{"compound": "3C-silicon carbide", "system": "point defect Ag_Si, 3C polytype, charge -2, spin 1/2, about C3v symmetry, nucleus: C with 3 Si at 1.83 to 1.84 Å and 1 Ag at 2.16 Å, with the most spin", "method": "HSE06 hybrid DFT", "isotropic HFCC for ¹³C [MHz]": 51.5, "dipolar ¹³C hyperfine coupling constant T (A∥ = a_iso + 2T) [MHz]": 39.2, "atomic spin population (Voronoi partitioning) [electrons]": 0.411, "PAW-sphere s spin population of the atom [electrons]": 0.015, "net p-electron spin within the atom's projector augmented-wave sphere [electrons]": 0.221}
{"compound": "diamond (carbon)", "system": "(As_C–Be_C) defect complex, charge 0, spin 1/2, about C3v symmetry, nucleus: C with 4 C at 1.52 to 1.55 Å, 2.71 Å from the atom with the most spin, mean of 3 alike", "method": "PBEsol on HSE06 geometries", "isotropic HFCC for ¹³C [MHz]": 6.74, "dipolar ¹³C hyperfine coupling constant T (A∥ = a_iso + 2T) [MHz]": 2.03, "atomic spin population (Voronoi partitioning) [electrons]": 0.015}